Computed values

formula & symmetry & case & method & cohesive energy [eV per atom] & observed \\
\hline
kagome metal CsTi$_3$Bi$_5$ & - & - & r2SCAN+rVV10 & 3.53 & - \\
NaMgF$_3$ & Pnma, #62 & - & r2SCAN meta-GGA & 4.60 & - \\
LiV$_3$O$_8$ & P2$_1$/m, #11 & - & r2SCAN+rVV10 & 5.81 & - \\
portlandite (Ca(OH)$_2$) & - & - & r2SCAN meta-GGA & 4.49 & cohesive energy = 2097.9 kJ/mol, or 4.3487 eV per atom (298.15 K, enthalpy of atomisation at 298 K) \\
BaHgSe$_2$ & Pmc2$_1$, #26 & - & r2SCAN+rVV10 & 3.46 & - \\
chalcopyrite CdSnP2 & I-42d & - & r2SCAN+rVV10 & 3.14 & - \\
ZnSb$_2$O$_6$ & P4$_2$/mnm, #136 & - & r2SCAN meta-GGA & 4.19 & - \\
wolframite InTaO$_4$ & - & - & r2SCAN meta-GGA & 6.25 & - \\
NaB$_3$O$_5$ & P2$_1$/c, #14 & - & r2SCAN meta-GGA & 6.28 & - \\
matlockite-type BaClF & P4/nmm & - & r2SCAN meta-GGA & 5.04 & - \\
1T-VSe$_2$ & - & - & r2SCAN+rVV10 & 4.29 & - \\
γ-Si$_3$N$_4$ & Fd$\bar{3}$m, #227 & - & r2SCAN meta-GGA & 5.84 & Si3N4 (α, P31c): cohesive energy = 3993.2 kJ/mol \\
USi$_3$ & Pm$\bar{3}$m, #221 & - & r2SCAN meta-GGA & 5.19 & - \\
zinc-blende HgSe & F$\bar{4}$3m, #216 & - & r2SCAN+rVV10 & 1.95 & cohesive energy = 344 kJ/mol (heats of formation) \\
Ag$_7$PbP$_3$S$_{12}$ & P2$_1$/c, #14 & - & r2SCAN meta-GGA & 3.28 & - \\
Hg$_7$InS$_6$Cl$_5$ & P$\bar{1}$, #2 & - & r2SCAN meta-GGA & 2.15 & - \\
C40 CrSi2 & P6222 & - & r2SCAN meta-GGA & 4.51 & - \\
Heusler Pd$_2$HfAl & - & at the r2SCAN geometry & RPA & 5.00 & - \\
β-K2SO4-type Ba$_2$SiO$_4$ & - & - & r2SCAN meta-GGA & 6.12 & - \\
Ba$_2$B$_{10}$O$_{17}$ & P$\bar{1}$, #2 & - & r2SCAN+rVV10 & 6.80 & - \\
YbCd$_6$ & I23, #197 & - & r2SCAN meta-GGA & 1.43 & - \\
SrCd$_2$Sb$_2$ & P$\bar{3}$m1, #164 & - & r2SCAN meta-GGA & 2.46 & - \\
Gd(NO$_3$)(OH)$_2$ & P2$_1$, #4 & - & r2SCAN meta-GGA & 4.66 & - \\
polydymite (Ni$_3$S$_4$) & - & - & r2SCAN meta-GGA & 4.15 & - \\
scheelite-type BaWO$_4$ & - & - & r2SCAN meta-GGA & 6.42 & - \\
Cs$_2$MgSn$_3$Se$_8$ & P2$_1$2$_1$2$_1$, #19 & - & r2SCAN+rVV10 & 3.42 & - \\
CeB$_6$ & Pm$\bar{3}$m, #221 & - & r2SCAN meta-GGA & 6.46 & - \\
YNi$_2$B$_2$C & I4/mmm, #139 & - & r2SCAN meta-GGA & 6.13 & - \\
alpha-NaSbS$_2$ & - & - & r2SCAN meta-GGA & 3.19 & - \\
CrS & C2/c, #15 & - & r2SCAN+rVV10 & 4.30 & CrS (phase not stated): cohesive energy = 824 kJ/mol (heats of formation) \\
Na$_2$MnGe$_2$Se$_6$ & I4/mcm, #140 & - & r2SCAN meta-GGA & 3.33 & - \\
BaMnO3 & P63mc & - & r2SCAN meta-GGA & 5.36 & - \\